Crystal  Space group  Theory  Result
Y3Ag5 intermetallic  P-62m, no. 189  DFT-r2SCAN  plasma frequency 3.20 eV; rms band velocity at the Fermi level 4.07 ×10⁵ m/s; electrical resistivity times electron MFP 22.1 ×10⁻¹⁶ Ω m²; minimum unscreened plasma frequency 3.01 eV; largest principal value of ω_p 3.56 eV; ρλ product along the best axis 17.3 ×10⁻¹⁶ Ω m²
Ca2Mg17  R-3m  DFT-r2SCAN  mean Bader charge on calcium atoms 1.33 e
ordered Sr0.375Ca0.625Te  R-3m, no. 166  r²SCAN+rVV10  band gap pressure coefficient -67.7 meV/GPa; theoretical slope of E_g versus the natural logarithm of volume 2.69 eV; theoretical change in the smallest direct energy gap per unit volumetric strain 2.69 eV; bulk modulus 39.7 GPa
BaPd2SnSb  P4/nmm  DFT-r2SCAN  d_NN(Pd–Sn) 2.70 Å; d_NN(Pd–Sb) 2.75 Å; d_NN(Ba–Sb) 3.56 Å
ordered Cs0.5Rb0.5Se0.5S0.5  P3m1, no. 156  r²SCAN+rVV10 shifted to the HSE06 gap  n_o(589 nm) 1.83; refractive index at 589 nm for light polarized along c 2.11
magnesium aluminum oxide (MgAl6O10)  Cm, no. 8  DFT-r2SCAN  energy offset between the first and second valence bands 0.04 eV
lithium calcium scandium selenide (LiCa2ScSe4)  P2/m, no. 10  r²SCAN+SOC  valence-band spin-orbit splitting Δ_SO 0.40 eV; spin-orbit-induced spin splitting in the valence band 0.00 meV; valence-band linear Rashba/Dresselhaus spin-splitting coefficient 0.00 eV Å; spin splitting of the conduction band 0.00 meV; conduction band spin splitting parameter α_c 0.00 eV Å
rubidium cerium yttrium selenide (Rb3CeY3Se8)  R-3m, no. 166  r²SCAN+rVV10  mean Bader charge on rubidium atoms 0.80 e; mean Bader charge on cerium atoms 1.86 e; mean Bader charge on yttrium atoms 1.97 e; mean Bader charge on selenium atoms -1.27 e
uranium zirconium nitride (UZrN2)  R-3m, no. 166  DFT-r2SCAN  formation energy -1.79 eV atom⁻¹
lithium calcium chromium oxide (Li2CaCrO4)  I-42m, no. 121  r²SCAN+U  d_NN(Cr–O) 1.78 Å; d_NN(Li–O) 1.96 Å; d_NN(Ca–O) 2.38 Å
C20H12N2O2  P-1  r²SCAN+rVV10 shifted to the HSE06 gap  theoretical onset–gap separation (E_onset − E_gap) 0.03 eV; absorption threshold for vertical transitions at α = 10 μm⁻¹ 2.20 eV; ideal solar cell efficiency for a 0.5 μm thick absorber with direct absorption only 15.5 %
yttrium aluminum oxide (Y3AlO6)  R-3, no. 148  DFT-r2SCAN  m_n* parallel to the (001) plane 1.7 m_0; electron effective mass along c 1.6 m_0
rubidium chloride (RbCl8)  C2/m, no. 12  r²SCAN+rVV10  mean atomic volume 27.7 A^3/atom
URb2Br5F  Cm, no. 8  r²SCAN+U  formation energy -2.14 eV atom⁻¹
Ti2VMo intermetallic  F-43m, no. 216  DFT-r2SCAN  real part ε_1 of the complex permittivity for 633 nm light -2.8; ε_2 at 633 nm 22
AgAlSiO4  R3c  DFT-HSE06  theoretical bandgap 4.23 eV